alpha-Al2O3 (space group R-3c), N on O's site next to a vacancy of O, charge +2, spin 1/2, about C1 symmetry, nucleus: N with 4 Al at 1.86 to 2.21 Å, part of the defect and with the most spin by hybrid DFT (HSE06) -> spin-up minus spin-down p occupation in the atom's PAW sphere 0.533 electrons
α-quartz silicon(IV) oxide, C substitutional on O paired with a C substitutional on Si (C_O–C_Si), charge 0, C1 symmetry, local vibrational mode: the 2nd highest of 3 by DFT (r2SCAN) -> fraction of the mode's kinetic energy on the defect C atom nearest to O 0.53, mode kinetic energy fraction on O at 1.33 Å from the defect's C 0.19, mode kinetic energy fraction on O at 1.34 Å from the defect's C 0.13, angle between the c axis and the displacement of the defect C atom closest to O 76 °
the Σ97 (5 5 12)[1-10] symmetric tilt grain boundary in bcc Ta by DFT (r2SCAN) (remark: may depend on the cell's size) -> distance from the center of the largest interstitial hole to the nearest nucleus 2.15 Å
the gas-phase dissociation Et2S2⁻ → CH3CH2S⁻ + CH3CH2S, parent molecule: diethyl disulfide by ωB97M-V//ωB97X-D3(BJ) (remark: not checked against measurements) -> reaction energy for dissociation at 0 K 1.06 eV
reaction SbHCl₂(g) → SbHCl(g) + Cl(g) by B2GP-PLYP-D3(BJ)//ωB97X-D3(BJ) (remark: not checked against measurements) -> dissociation energy at 0 K 3.25 eV
NiAs-type scandium monotelluride, r2SCAN structure by DFT-PBEsol (remark: without dispersion, so weakly bound layers or chains may lie too far apart) -> a-axis ρ₀λ figure of merit in the constant-mean-free-path approximation 25.3 ×10⁻¹⁶ Ω m², ρ₀λ product along c (constant mean free path approximation) 12.8 ×10⁻¹⁶ Ω m², ρ0λ from the directionally averaged conductivity in the constant-mean-free-path approximation 19.1 ×10⁻¹⁶ Ω m²
(O₂)_i in a-InZnO (In:Zn = 2:1), at a site beside a void where it rests at charge 0 as a triplet O2 molecule, with O bonded to Zn at 2.33 Å, and O bonded to Zn at 2.35 Å, Fermi level at the conduction band minimum, against O2 gas by HISS (remark: a learned potential made the glass; not checked against measurements, and a related check on crystals missed; without dispersion; one site in one model) -> formation energy in charge state 0 1.25 eV
HfO₂ (polar orthorhombic Pca2₁) doped with Al on 6.25% of the cation sublattice and charge-balanced by vacancies on 1.56% of O sites, clamped to the polar phase's (001) plane at +2% biaxial strain, in its own lowest orientation, one quasi-random Hf30Al2O63 cell by r2SCAN+rVV10 (remark: not checked against measurements) -> shortest edge length of the pseudo-cubic unit cell 4.944 Å, length of the middle pseudocubic axis 5.098 Å, longest pseudocubic lattice constant 5.327 Å
low-density a-InGaZnO₄ model with ρ = 5.53 g·cm⁻³, Ga atom (bonded to 5 O at 1.89 to 2.01 Å), defect-free, quenched sample 6 by LAK on r2SCAN geometries (remark: such values missed their lab check; a learned potential made the glass) -> ⁷¹Ga quadrupole coupling constant (C_Q) -7.9 MHz
a-In-Ga-O (cation ratio In:Ga = 2:1), O atom (bonded to 1 In and 2 Ga; 3.02 Å from the defect) at an O vacancy (charge 0; the missing O was bonded to 2 In and 1 Ga; nearest metals In at 1.7 Å, In at 1.7 Å, Ga at 2.6 Å, Ga at 3.1 Å and Ga at 3.3 Å) by DFT (r2SCAN) (remark: not checked against measurements; a learned potential made the glass; it may ionize in a larger cell; with the core hole its sign may differ) -> initial-state oxygen 1s core-electron binding energy minus its mean value in the film without defects 0.05 eV, initial-state O 1s core-level binding energy shift relative to the same atom in the defect-free structure -0.21 eV
the gas-phase reaction VBr → V + Br by a collision-limit estimate on r2SCAN-D4//PBE0-D3(BJ) (remark: not checked against measurements; a ground state's spin is unsure) -> common logarithm of an upper bound on the high-pressure-limit rate constant in s⁻¹ at 200 °C -31.9, common logarithm of an upper bound on the high-pressure-limit rate constant in s⁻¹ at 300 °C -23.8, common logarithm of an upper bound on the high-pressure-limit rate constant in s⁻¹ at 400 °C -18.1
Si-N bond breaking by H2O, with assistance from H₃PO₄, in the water-solvated Si(CH₃)₂(NH₂)-NHSiH₃ cluster model of SiCN, 3 further explicit waters, etchant at 1 mol/L, an alternative to the lowest path found, associative path by ωB97M-V/SMD//B3LYP-D4 (remark: this method missed its lab check; ωB97M-V's Si-N barriers are far below those from measured etch rates) -> maximum Gibbs energy rise from the reactants or any minimum to a later transition state at 25 °C 46.0 kJ mol⁻¹
Ru(0001), with a full layer of H in fcc hollows versus methylated amorphous SiO2 (a model of SiOCH), with 2.8 Si-CH3 and 1.4 OH per nm², initial uptake of bis(ethylcyclopentadienyl)ruthenium after the inhibitor (dimethylamino)trimethylsilane (100 Pa; a layer with a one-molecule gap in each cell wherever it stays, which leaves SiOCH with none), precursor at 10 Pa by transition-state theory on r2SCAN+rVV10 (no better than guessing on published processes) (remark: this method missed its lab check on sticking probabilities; first steps on ideal surfaces, not a film's selectivity; one patch of a glass that a learned potential made; the limits are for a further step that takes 1 s or no time; the slab may have a lower form; this approach missed its lab check on selectivity; uptake on H-covered Ru may be too high; uptake on SiOCH may be too high) -> lower limit of log10 of the uptake rate on H-covered Ru over that on SiOCH (150 °C) 5.6, upper limit of log10 of the uptake rate on H-covered Ru over that on SiOCH (150 °C) 9.5
carborundum (space group P6₃mc, #186), Si vacancy at the Si core of the Frank partial of vacancy type, 4H polytype, Burgers vector 1/4[0001], line along ⟨11-20⟩, fault plane (0001), lowest core structure found, one defect per 12.3 Å of line by HSE06 on r2SCAN geometries (remark: the same calculation in r2SCAN missed its lab check in Si; a neighbour fills the vacancy at the core or in the bulk) -> segregation energy to the dislocation for charge state +1, sign chosen so that positive means attraction 3.50 eV, segregation energy to the dislocation for charge state +2, sign chosen so that positive means attraction 3.38 eV, segregation energy to the dislocation for charge state -1, sign chosen so that positive means attraction 3.73 eV, segregation energy to the dislocation for charge state -2, sign chosen so that positive means attraction 4.00 eV
the midpoint of the slip by 1/6[11-2] on (111) in a random fcc Cu0.75Pd0.25 alloy, without segregation by PBEsol on r2SCAN geometries (remark: not checked against measurements) -> GSF energy 180 mJ/m²
unsupported (001) nanosheet comprising 6 cationic layers of orthorhombic Pca21-ZrO₂, polar axis c, 1×2 cell, with 2 × (OH⁻ added on the positive face and H⁺ added on the negative face), doped with 1 Si for Zr per 53 Å² cell, dopants in the outermost cation layer at the polarization's positive face by one-shot HSE06 on r2SCAN+rVV10 orbitals and geometries (remark: not checked against measurements) -> ΔE_sol (reactant α-cristobalite, product m-ZrO₂) 0.337 eV per Si
wurtzite GaN (space group P63mc), Mg on Ga's site, charge 0, spin 1/2, about C1 symmetry, nucleus: Mg with 4 N at 2.03 to 2.05 Å, part of the defect, 2.05 Å from the atom with the most spin by hybrid DFT (HSE06) (remark: may not be the lowest state of this charge; the cell is far too small for this state) -> ²⁵Mg quadrupolar coupling constant CQ -1.28 MHz, EFG asymmetry (Vxx − Vyy)/Vzz 0.23, Voronoi spin population of the atom 0.000 electrons, s-orbital spin population in the atom's PAW sphere -0.001 electrons, d-projected spin magnetization within the atom's PAW sphere 0.001 electrons
bare W(110), reaction acetone → C3H5O* + H* (by C-H scission), 1.13 nm² cell, gas at 10 Pa by transition-state theory on rev-vdW-DF2//r2SCAN+rVV10 (remark: this method missed its lab check on sticking probabilities; the adsorbed molecule has a nearly broken bond) -> log10 of the site-normalized net reaction rate in s⁻¹ at 150 °C, with competing channels neglected 4.5, log10 of the site-normalized net reaction rate in s⁻¹ at 250 °C, with competing channels neglected 4.5, log10 of the site-normalized net reaction rate in s⁻¹ at 350 °C, with competing channels neglected 4.4, log10 of the site-normalized net reaction rate in s⁻¹ at 450 °C, with competing channels neglected 4.4
hydrogenated amorphous silicon carbonitride (SiCN:H) with 21% H (modelled as Si46N32C26H28), reaction Si-N + H2O → Si-OH + H-N of one molecule with one Si-N bond, mean over 3 typical bonds by r2SCAN+rVV10 (remark: this method missed its lab check on reaction energies; the glass is a bond-switching model; this glass's gap and easiest reactions may be those of defects; many such bonds gave no path; at some sites the attacked bond doesn't fully break) -> reaction energy ΔE referenced to the isolated molecule and the bare glass, negative if favorable 0.95 eV
polar dissociation of an isolated N₂H molecule to NH⁻ and N⁺ by electron impact, parent molecule: diazenyl radical by B2GP-PLYP-D3(BJ)//ωB97X-D3(BJ) (remark: not checked against measurements; the neutral has a lower form) -> 0 K thermochemical threshold energy 20.12 eV
asymmetric 21.8° grain boundary (1 -5 3)/(1 -17 5) (Σ21) in CsCl-type RhAl by DFT (r2SCAN) -> excess volume per area, ΔV/A 0.46 Å, shortest Al–Al interatomic distance 2.58 Å, closest Al-Rh approach 2.36 Å, shortest Rh–Rh interatomic distance 2.57 Å
a-In–Ga–Zn–O with cation ratio In:Ga:Zn = 1:1:4, O atom (bonded to 1 Ga and 3 Zn; 2.84 Å from the defect) at an O vacancy (charge +2; the missing O was bonded to 1 In, 1 Ga and 2 Zn; nearest metals Ga at 2.0 Å, Zn at 2.1 Å, Zn at 2.6 Å, In at 2.7 Å and Zn at 3.2 Å) by LAK on r2SCAN geometries (remark: such values missed their lab check; a learned potential made the glass; includes a lasting rearrangement of the glass) -> NQCC C_Q for ¹⁷O 3.42 MHz
H-decorated O vacancy near the interface of amorphous SiO₂ on amorphous InGaZnO₄ (interface model 2), 6.6 Å into the amorphous InGaZnO4 from interface 1 by HISS (remark: one site in one model; the passivant doesn't stay bonded at the defect; not checked against measurements) -> hydrogen binding energy (positive when bound, relative to the free atom) for a charge-conserving reaction at q = +1 3.88 eV
isolated H⁰–Cl⁰ atom pair, lowest electronic state found, head-on collision, by centre-of-mass energy by scalar-relativistic r2SCAN (remark: not checked against measurements) -> turning-point distance for a collision energy of 1000 eV 0.1215 Å, turning-point distance for a collision energy of 3000 eV 0.0567 Å